We ran PBE+D3(BJ) on ScVBr₆ [P3̄1m, No. 162] and found that its density of states within about 0.2 eV of the Fermi energy is 0.743 states/eV per atom, its near-EF spin polarization is 100 % and its maximum spin magnetic moment on a single atom is 1.727 μB.

When GaB2N3 [Fmm2] is calculated with LAK, the calculated energy band gap is 3.52 eV.

When Cu₂AlSb [Pmn2₁, No. 31] is calculated with PBE, the volume is 16.9 Å³ per atom.

When InGa3Te4 [P3m1] is calculated with PET-MAD-S 1.6+D3(BJ) (machine-learned potential), the Voigt–Reuss–Hill shear modulus is 15.83 GPa, the Hill-averaged Young's modulus is 38.85 GPa, the elastic stiffness coefficient c11 is 69.51 GPa, the elastic stiffness coefficient c12 is 19.70 GPa, the elastic stiffness coefficient c13 is 9.28 GPa and the elastic stiffness coefficient c33 is 26.13 GPa.

When CePbGa₂O₆ [R32, No. 155] (fixed CePbAl₂O₆ cell) is calculated with PBE, the average nearest-neighbor distance ⟨dNN⟩ is 2.015 angstrom and the avg. NN distance at the Ga site (6 neighbors) is 1.950 angstrom.

We ran r²SCAN on HfGeSi₄N₈ [R3m, No. 160] and found that its orientationally averaged effective hole mass (harmonic average) is 0.658 m₀.

We ran PET-OMAD-S (machine-learned potential) on GaAlNP [P3m1, No. 156] ((101̄0) biaxial strain, ε = -1%) and found that its lowest Γ-point phonon frequency excluding acoustic modes (imaginary reported as negative) is 108.1 1/cm.

We ran PBE+D3(BJ) on ScB₇P₈ [Imm2, No. 44] and found that its crystallographic density Dx is 2.688 g/cm^3, its average nearest-neighbor distance ⟨dNN⟩ is 1.939 angstrom, its unit-cell parameter a is 3.285 angstrom, its lattice parameter b is 23.07 angstrom, its lattice constant c is 6.007 angstrom and its avg. NN distance at the Sc site (3 neighbors) is 2.224 angstrom.